Simulation summary

crystal & space group & system & theory & A_iso(¹³C) [MHz] & ¹³C anisotropic hyperfine parameter b (A∥ = a + 2b) [MHz] & spin-up minus spin-down electron count in the atom's Voronoi cell [electrons] & s-orbital spin population in the atom's PAW sphere [electrons] & p contribution to the site's PAW-sphere spin magnetisation [electrons] \\
\hline
4H-SiC & P63mc & P on C's site next to a vacancy of C, 4H polytype, charge +2, spin 1/2, on the quasi-cubic site of C and the quasi-cubic site of C, about C1 symmetry, nucleus: C with 4 Si at 1.87 to 1.89 Å, 4.96 Å from the atom with the most spin, mean of 2 alike & HSE & 19.2 & 3.04 & 0.030 & 0.003 & 0.015 \\